Calculated properties

We ran HISS on GaAl$_3$PNAs$_2$ in #38 and found that its V/N is 18.6 Å³ per atom. When CrGaV2O8 in C2/m is calculated with r2SCAN meta-GGA, the V/N is 11.5 Å³ per atom. When ZnRuY in #187 is calculated with DFT (PBEsol), the V/N is 18.6 Å³ per atom. When Ga2NSb in Pmc21 (at 8 GPa) is calculated with DFT (PBEsol), the V/N is 17.2 Å³ per atom. When In3Al2P2Sb3 in R3m is calculated with DFT (PBEsol), the V/N is 28.5 Å³ per atom. When AlPdRuMn in #216 is calculated with HSE06 hybrid DFT (remark: not the ground state), the V/N is 14.0 Å³ per atom. When Sr2CaInC in P4/mmm is calculated with r2SCAN meta-GGA, the V/N is 30.3 Å³ per atom. We ran PET-OMat-S (machine-learned potential) on Al$_5$P$_2$As$_2$N in #160 and found that its V/N is 19.7 Å³ per atom.